Simulation summary

At the r2SCAN meta-GGA level, Cd$_\text{Mg}$ in MgZr$_2$N$_3$ (magnesium zirconium nitride) in Pnma (sublattice concentration 1/8) shows a substitution energy of 3.31 eV. According to HSE06 hybrid DFT, the (10-10) surface of Mg3La3PdIn2 in P-62m (13.2 Å film) has a work function of 2.97 eV. According to DFT (PBEsol), BrFFr$_3$H in C2/m has a volume of 37.1 Å³/atom. According to BLYP, Sn$_\text{As}$ in As$_2$BaO$_8$Pt in C2/m (sublattice concentration 1/6) has a net spin moment of the cell of 1 μB and a largest spin moment on one atom of 0.380 μB. According to DFT-LDA, Ta$_5$W$_4$Pt intermetallic in P4/mmm (remark: doubtful: it includes the strain energy of another functional's geometry) has a formation energy of -0.17 eV/atom. At the SevenNet-l3i5 (machine-learned potential) level, LaIrSbO in P4/nmm shows a bulk modulus of 76 GPa. According to rVV10, Cl substituting for Te (next to 3 As and 3 Sn) in Sn2As2Te5 in P-3m1 (1 in 20) has a theoretical gap between filled and empty levels of 0.000 eV. According to PBEsol+DMFT, a neutral S interstitial in CrSCl in Pmmn (24-atom cell) has a largest lasting moment of a d shell in the paramagnet of 3.134 μB and a largest instantaneous moment of a d shell of 3.330 μB.